DFT results

With HSE06 ΔSCF on r²SCAN geometries, we obtain for a copper interstitial defect in Si (charge +1, atom: Si with 4 Si at 2.35 to 2.40 Å and 1 Cu at 2.41 Å, 2.4 Å from the defect) (remark: such values missed their lab check; one k-point can split like atoms by about 0.3 eV; the frozen core may make Si's shifts 10 to 20% too large) a Si 2p core-level shift relative to the perfect crystal of 0.53 eV.
Calculations on Mo(CH₃NCH₂)* on Mo(321) with optB88-vdW//rev-vdW-DF2 (remark: the same calculation in rev-vdW-DF2 missed its lab check) yield a ΔE_form (ref. Mo(s), CH₄(g), NH₃(g), H₂(g)) of 0.91 eV.
With ωB97M-V/SMD//B3LYP-D4 with 12 explicit outer waters, we obtain for the complexation of aqueous [Ge(C₂H₃O₂)(OH)₃(H₂O)] by C₂H₄O₂ to form [Ge(C₂H₃O₂)(C₂H₄O₂)(OH)₃] with loss of H₂O (ligand, in any protonation state: acetate) (remark: not checked against measurements, and ωB97M-V/SMD's mean absolute error on binding constants is 1.8 log units) a log K value for the reaction at 25 °C of -1.3 and a standard reaction free energy ΔG° at 25 °C of 7.4 kJ/mol.
With RPBE on rescaled r²SCAN geometries, we obtain for F bound to the Mo vacancy in cubic Mo₃Si (molybdenum silicide) [#223] (F with 3 Mo and 3 Si neighbors, incl. Mo vacancy formation, μ_F from HF with H₂ as product, μ_Mo from pure Mo) (remark: not checked against measurements) an energy of solution ΔE_sol (ZPE not included) of 3.92 eV and a ΔE_sol (with r2SCAN ZPE correction) of 3.86 eV.
Calculations on the gas-phase dissociative ionization e⁻ + GeH2MeCl → GeH2Cl⁺ + CH3 + 2 e⁻ with B2GP-PLYP-D3(BJ)//ωB97X-D3(BJ) (remark: not checked against measurements) yield a thermochemical threshold at 0 K of 11.29 eV.
Calculations on an isolated system of one neutral rhodium atom and one neutral lutetium atom (most stable electronic state found, E = 0 for the dissociated atoms) with scalar-relativistic PBE0 (remark: not checked against measurements) yield an interaction energy at a separation of 1.4 Å of 24.42 eV, an interaction energy at a separation of 1.5 Å of 12.50 eV, an interaction energy at a separation of 1.6 Å of 5.156 eV, an interaction energy at a separation of 1.8 Å of -1.901 eV and an interaction energy at a separation of 2 Å of -4.085 eV.
With ωB97M-V//PBE0-D3(BJ), we obtain for gaseous Ru(iPrCp)2 a multiplicity of the most stable spin state of 1.
With PBEsol, we obtain for orthorhombic Y-Pd compound YPd [#63] (remark: not checked against measurements) a Sharvin conductance per unit area through the (001) plane of 0.748 ×10¹⁵ S/m², a Sharvin conductance per unit area through the (100) plane of 0.575 ×10¹⁵ S/m², a Sharvin conductance per unit area through the (010) plane of 0.430 ×10¹⁵ S/m², a Sharvin conductance per unit area through the (110) plane of 0.582 ×10¹⁵ S/m², a Sharvin conductance per unit area through the (101) plane of 0.699 ×10¹⁵ S/m² and a Sharvin conductance per unit area through the (011) plane of 0.704 ×10¹⁵ S/m².
With RPBE//r²SCAN+rVV10, we obtain for the reaction Mo(PhEt)2 → C16H19Mo* + H* (by C-H scission; Mo(PhEt)2 = bis(ethylbenzene)molybdenum) on clean tungsten (110) surface (in-plane cell area 1.13 nm²) (remark: not checked against measurements; a structure isn't fully relaxed) an E(adsorbed products) − E(separated reactants) of -0.84 eV.
Calculations on polar orthorhombic (Pca21) HfO₂ ((111)-oriented film, ε = -3% (biaxial), monodomain, x1 along the long cell axis, x3 along P referenced to fluorite) with r²SCAN+rVV10 (remark: not checked against measurements) yield a piezoelectric charge constant d33,f of a clamped film, perpendicular to the film plane of -3.03 pm/V.
With optB88-vdW//rev-vdW-DF2, we obtain for the reaction cyclo[CCH2CH2CH(O)CHCH2CH2CH]* + O* → cyclo[CCH(O)CH2CH2CCHCH2CH2]* + OH* on Rh(111) (remark: not checked against measurements) a ΔEr (each adsorbed species calculated separately) of -0.09 eV.
With r2SCAN, we obtain for an O atom (bonded to 1 In and 2 Ga; 2.60 Å from the defect) at an O vacancy holding one H (charge +1; as H on metal; the missing O was bonded to 1 In and 2 Ga; nearest metals In at 2.0 Å, Ga at 2.7 Å, Ga at 2.9 Å, Zn at 3.2 Å and Zn at 3.3 Å) in low-density a-InGaZnO₄ model with ρ = 4.75 g·cm⁻³ (remark: not checked against measurements; a learned potential made the glass; includes a lasting rearrangement of the glass; without the cell's charged background, about 0.2 eV higher per unit of positive charge; with the core hole its sign may differ) an initial-state O 1s core-level shift (CLS) from the mean O binding energy in the defect-free film of 0.21 eV and an initial-state O 1s core-level binding energy shift relative to the same atom in the defect-free structure of 0.21 eV.
Calculations on the reaction Si-Si + HCl → Si-Cl + H-Si of one molecule with one Si-Si bond in amorphous SiC:H with a hydrogen content of 42 at.% (simulation cell Si₄₀C₄₄H₆₀) (at one 2.39 Å bond picked as typical, with the attacked Si bonded to 2 C and 2 Si, and the leaving Si to 1 H, 2 C and 1 Si at angles of 98°, 116° and 116° to the bond) with r²SCAN on r²SCAN+rVV10 geometries (remark: not checked against measurements; the glass is a bond-switching model) yield a pre-reaction complex (PRC) formation energy from the free gas molecule and the empty glass host of 0.46 eV.
With optB88-vdW//rev-vdW-DF2, we obtain for the reaction CH3CHCH2* → CH3CHCH* + H* on N-terminated ε-TaN(10-11) (remark: not checked against measurements) a ΔEr (each adsorbed species calculated separately) of -0.50 eV.
With PBEsol ΔSCF on r²SCAN+rVV10 geometries, we obtain for a C atom (bonded to 3 H and In; C-In 2.18 Å; one of 2 alike) of intact adsorbed InMe3 on a-SiO₂ with OH coverage of 4.1 nm⁻² (adsorbate coverage of 0.69 per nm²) (remark: not checked against measurements; one small patch, and a learned potential made the glass; the surface is metastable, as it has a lower form) a C 1s core-level shift relative to C bonded to 3 H and In in gas-phase InMe3 of -0.39 eV.
Calculations on a single Cu adatom at a square-microfacet (A-type) step on the Co(0001) surface with r²SCAN+rVV10 yield an energy change for attachment to the step from the lower terrace, relative to the terrace site of -0.560 eV.
Calculations on the reactant complex of the gas-phase protolysis MoO2I2 + HCOOH → MoO2(HCOO)I + HI (singlet) with PW6B95-D3(BJ)//ωB97X-D3(BJ) (remark: not checked against measurements) yield an enthalpy relative to the separated reactants at 298 K of -42.0 kJ/mol.
With HSE06+D3(BJ)//r²SCAN+rVV10, we obtain for Au 2-mer on monolayer hexagonal BN (lowest-energy structure found, unreacted with the surface) (remark: the same calculation in r2SCAN+rVV10 missed its lab check) a −E_form per atom of the adsorbed cluster, relative to isolated adatoms (positive = stable) of 1.24 eV, an E_detach (one atom to an isolated adatom) of 2.48 eV and an average energy per atom needed to remove all atoms of the cluster from the surface to vacuum as free atoms of 1.56 eV.
With r²SCAN+rVV10, we obtain for a surface Ru atom (bonded to 9 Ru, and to Cl of the adsorbate; level with the adsorbate-free surface's top heavy atom; one of 7 alike) beside reacted Si2Cl6 (split into ClSi (on Ru), 3 × Cl (on Ru) and Cl2Si (on Ru)) on adsorbate-free Ru(0001) (adsorbate coverage of 0.99 per nm²) (remark: other products may be lower) a minimum Ru–Ru bond length of 2.56 Å, a longest Ru–Ru bond length of 2.73 Å and a substrate–adsorbate bond distance d(Ru–Cl) of 2.46 Å.
With PBEsol on r²SCAN geometries, we obtain for an extra Cu atom in amorphous SiO₂ with one OH group per six Si (q = +1 e, Fermi level in mid-gap, arithmetic mean over the global-minimum sites of the cells) (remark: not checked against measurements; the glass is a bond-switching model) an E_sol (ref. bulk Cu) of 1.74 eV and an E_sol vs. isolated Cu atom of -2.33 eV.
With RPBE//rev-vdW-DF2, we obtain for the reaction Ru(acac)3* → Ru(CH3C(O)CC(CH3)O)(acac)2* + H* on Ru/Si-terminated CsCl-type RuSi(110) (acac: acetylacetonate) (remark: the barrier may be too low, as DFT didn't follow the whole path; the reactant is unbound in this method, so this means little) a reaction barrier measured from the adsorbed reactant of 0.88 eV.
With rev-vdW-DF2, we obtain for the reaction acac* → CH3C(O)CHC(CH2)O* + H* on Si-terminated PtSi(011) (axes b < a < c) (acac: acetylacetonate) (remark: this method missed its lab check) a reaction barrier measured from the adsorbed reactant of 0.39 eV.
Calculations on the aqueous oxidation of the Si-Si bond of Si(SiH3)(OH)F-SiH3 (a cluster model of silicon) by HO2⁻ (3 further explicit waters, etchant at 1 mol/L, multistep oxidation) with DLPNO-CCSD(T)/CBS//B3LYP-D4 plus ωB97M-V/SMD solvation (remark: this method missed its lab check) yield a ΔG(separated reactants → reactant complex) at 25 °C of -25.5 kJ/mol, a first transition-state Gibbs energy referenced to infinitely separated reactants (silicon–oxygen bond formation and 2 hydrogen transfers, 25 °C) of 25.7 kJ/mol, a ΔGIM relative to the sum of the isolated reactants (adduct intermediate, T = 25 °C) of -27.8 kJ/mol, a ΔG(TS2) vs. separated reactants (Si–O forming, Si–Si and O–O breaking, 25 °C) of -16.6 kJ/mol and a Gibbs energy ΔG of the post-reactive complex relative to the reactants at infinite separation (25 °C) of -578.0 kJ/mol.
With r²SCAN with semicore states, we obtain for a Ga atom (bonded to 4 O at 1.79 to 1.94 Å) in amorphous phase of In-Ga-Zn-O with 2:2:1 cation stoichiometry (no defects, quench #1) (remark: such values missed their lab check; a learned potential made the glass) a NQCC C_Q for Ga-71 of 23.1 MHz.